Compound	Symmetry	Method	Remark	Bulk/shear modulus ratio	Longitudinal sound velocity [km s⁻¹]	Shear wave velocity [km s⁻¹]	Average sound speed v$_{avg}$ [km s⁻¹]	Debye characteristic temperature [K]	Glass limit of κ$_{lat}$ [W/m-K]
BaPt2InSn	P21/m	DFT (r2SCAN)	metallic, and in good metals electrons carry most of the heat	4.82	3.25	1.31	1.48	152	0.39